Simulation summary

Calculations on a surface Zn atom (bonded to 3 O, and to Cl of the adsorbate; 1.6 Å below the adsorbate-free surface's top heavy atom) beside intact adsorbed TaCl5 on bare amorphous InGaZnO4 (coverage 0.86 per nm²) with PBEsol ΔSCF on r2SCAN+rVV10 geometries (remark: its lab check passed, but had no case like this; one small patch, and a learned potential made the glass; partly dissociated, with a bond stretched by over 18%; its calibration, in a metal, may not carry over; a bond of the surface opens) yield an E_B(Zn 2p3/2) (adsorbate-free surface E_vac = 0, calibrated to one experimental line) of 1027.23 eV.